Calculated properties

Within r2SCAN+rVV10, a film of Fm-3m LiF(100) on Cmce Bi2TeO6(010) is found to have a work of separation (WoS) of 0.641 J/m², a shortest interatomic distance across the interface of 1.96 Å and a dipole-induced potential shift at the interface of -0.879 eV.
Nb(110) on HfO2(100) (polar orthorhombic hafnia structure) was studied in r2SCAN+rVV10 (remark: this method failed a lab check: a work of adhesion's change between two substrates), where its interfacial cleavage energy equals 2.34 J/m², its work of adhesion (capped at twice the metal surface energy) equals 2.34 J/m² and its Young contact angle θ_Y equals 93.3 °.
Fm-3m LiBr(100) on C2/c ZrMo2O8(001) was studied in r2SCAN+rVV10, where its work of separation (WoS) equals 0.450 J/m², its shortest interatomic distance across the interface equals 1.95 Å and its dipole-induced potential shift at the interface equals -0.307 eV.
Within r2SCAN+rVV10, a film of Pmc21 AlGaN2(110) [wurtzite (10-10)] on C2/c Nb2O5(001), fit 3 is found to have a work of separation (WoS) of 1.37 J/m², a shortest interatomic distance across the interface of 1.77 Å and a dipole-induced potential shift at the interface of -0.323 eV.